InScCu2O2Te2 (space group P4mm, no. 99) (at p = 15 GPa) was studied in PET-OMat-S (machine-learned potential) (remark: without LO-TO splitting), where its highest-frequency Γ mode without LO–TO splitting equals 562 cm⁻¹.
Ti2FeIr2NiAl2 (space group P-4m2, no. 115) was studied in HSE06 hybrid DFT (remark: without LO-TO splitting), where its highest-frequency Γ mode without LO–TO splitting equals 422 cm⁻¹.
Within BLYP, magnesium zinc telluride (MgZn3Te4) (space group P3m1, no. 156) (remark: without LO-TO splitting) is found to have a highest-frequency Γ mode without LO–TO splitting of 266 cm⁻¹.
Within PET-OMat-S (machine-learned potential), Ag4InGa3Sb4 (space group Pm) (remark: without LO-TO splitting) is found to have a highest-frequency Γ mode without LO–TO splitting of 164 cm⁻¹.
SnH4 (space group C2/c) (at 2 GPa) was studied in PET-OMat-S+D3(BJ) (machine-learned potential) (remark: without LO-TO splitting), where its highest-frequency Γ mode without LO–TO splitting equals 1895 cm⁻¹.
Within GGA-PBEsol, titanium gallium nitride (Ti7GaN2) (space group Fm-3m, no. 225) (remark: without LO-TO splitting) is found to have a highest-frequency Γ mode without LO–TO splitting of 651 cm⁻¹.
Within r2SCAN meta-GGA, RbCO3 (space group R-3c, no. 167) (remark: without LO-TO splitting) is found to have a highest-frequency Γ mode without LO–TO splitting of 1440 cm⁻¹.
cesium potassium hydride (CsK4H5) (space group C2/m, no. 12) ((001) biaxial strain, ε_∥ = -1.5%, ε_⊥ = 0) was studied in r2SCAN meta-GGA (remark: without LO-TO splitting), where its highest-frequency Γ mode without LO–TO splitting equals 782 cm⁻¹.
Within r2SCAN meta-GGA, titanium(IV) telluride (space group Fd-3m, no. 227) (remark: without LO-TO splitting) is found to have a highest-frequency Γ mode without LO–TO splitting of 251 cm⁻¹.
BaAg3Pb (space group I4mm) was studied in HSE06 hybrid DFT (remark: without LO-TO splitting), where its highest-frequency Γ mode without LO–TO splitting equals 136 cm⁻¹.
intermetallic LiVCoAl (space group F-43m, no. 216) (-1.2% biaxial strain parallel to (001)) was studied in vdW-DF-cx (remark: without LO-TO splitting), where its highest-frequency Γ mode without LO–TO splitting equals 516 cm⁻¹.
Within DFT-LDA, Cd3HgS2Se2 (space group R3m, no. 160) (remark: without LO-TO splitting) is found to have a highest-frequency Γ mode without LO–TO splitting of 287 cm⁻¹.
Within r2SCAN meta-GGA, indium gallium nitride (InGaN2) (space group Pmc21, no. 26) (remark: without LO-TO splitting) is found to have a highest-frequency Γ mode without LO–TO splitting of 662 cm⁻¹.
In6GaAs3Sb4 (space group Cm, no. 8) (at p = 4 GPa) was studied in GGA-PBEsol (remark: without LO-TO splitting), where its highest-frequency Γ mode without LO–TO splitting equals 255 cm⁻¹.
intermetallic AgIn2SnBi (space group P3m1, no. 156) was studied in MACE-MPA-0 (machine-learned potential) (remark: without LO-TO splitting), where its highest-frequency Γ mode without LO–TO splitting equals 114 cm⁻¹.
Fe2Cu3 (space group I4/mmm) was studied in EAM (force field) (remark: without LO-TO splitting), where its highest-frequency Γ mode without LO–TO splitting equals 259 cm⁻¹.